Formula, Space group, System, Functional, Result
MnF2, I41/amd, "ion: F, by: vacancy, directions: 1", "r2SCAN+U (on a learned potential's structures, which DFT didn't relax again where its forces were small, with any size correction from that potential's own relaxations)", F vacancy migration barrier along the lowest-energy path 0.16 eV
intermetallic Ta₃Nb, "Fm3̄m, No. 225", (100) surface plane, r2SCAN+rVV10, γ_surf 2.9 J/m2